| compound | symmetry | method | result |
|---|---|---|---|
| TlPt$_2$Se$_3$ | #164 | HSE06 under pressure (with r2SCAN's cells and pressures) | derivative of the HSE06 energy gap with respect to ln V 8.46 eV; dE_g/d ln V of the lowest direct gap (HSE06) 4.49 eV; abs(∂E$_g$/∂ln V) (HSE06) 8.46 eV |
| RbAgO2 | Cmcm | r2SCANh | cell volume per atom 21.0 Å^3/atom |
| Ra$_2$LaBiO$_6$ | #12 | PBEsol | net spin moment 0.00 Bohr magnetons per atom |
| BaRu$_2$O$_5$F$_2$ | #5 | r2SCAN+rVV10 | cell volume per atom 15.9 Å^3/atom |